Computed values

TaC in Fm3̄m, Mgᵢ center by PBEsol on r2SCAN geometries (remark: not checked against measurements) -> solution energy (against bulk Mg) 9.96 eV
VN in P6̄m2, Mg_V center by PBEsol on r2SCAN geometries (remark: not checked against measurements; a structure wasn't relaxed in its final electronic state) -> solution energy (against bulk Mg and bulk V) 3.38 eV
TiC in Fm3̄m, one P atom captured by the Ti monovacancy, 4 C around P, host C atoms off their lattice positions, vacancy creation counted, PH₃ precursor with H₂ by-product, pure Ti reference by RPBE on rescaled r2SCAN geometries (remark: not checked against measurements) -> solution energy (without zero-point energy) 4.71 eV, solution energy (with zero-point energy from r2SCAN) 4.57 eV
PtAl2 in Fm-3m, Sn on Al's site, rich limits set by the pure elements or spontaneous vacancies, ignoring other compounds by PBEsol on r2SCAN geometries (remark: not checked against measurements) -> solution energy (Pt-rich, Sn from bulk Sn) -0.59 eV, solution energy (Al-rich, Sn from bulk Sn) 0.71 eV